DFT results

formula; case; theory; remark; result
gas-phase electron-impact dissociative ionization Zr(SiCl3)Cl3 + e⁻ → Zr(SiCl3)Cl2⁺ (rearranged) + Cl + 2e⁻; -; PBE0-D3(BJ)//ωB97X-D3(BJ); not checked against measurements; Eth (thermochemical, 0 K) 11.45 eV
Ga in place of one Si atom 2.5 Å below the Ni/Si-terminated NiSi(111) surface; axes b < a < c; r²SCAN+rVV10 on rescaled rev-vdW-DF2 geometries; the same calculation in rev-vdW-DF2 missed its lab check on pure metals; "ΔE_sub (Ga from GaH3(g) − 3/2 H2(g), Si to Si(s)) -1.22 eV; ΔE_seg (this site minus the equivalent site at 4.9 Å depth) 0.10 eV"